Simulation summary

Calculations on gadolinium sesquioxide (R-3m) with HSE06, on the structure from r2SCAN yield an ε∞ (HSE06) of 4.18. As measured, Gd2O3 (Ia-3) has an electronic permittivity of 4.41 (square of refractive index).